{"formula": "Ag4Si2SeSTe4", "sg": "Cm", "xc": "DFT-PBEsol", "energy of mixing from Ag2SiSeTe2 and Ag2SiSTe2 in the Cmc21 structure [meV/atom]": 0.729}